First-principles data

| compound | symmetry | system | theory | electronic DOS in a window of about ±0.2 eV centered on the Fermi energy [states/eV per atom] |
|---|---|---|---|---|
| NiAgIn | P3m1 | (11-20) surface, 4.4 Å film | DFT-LDA | 0.664 |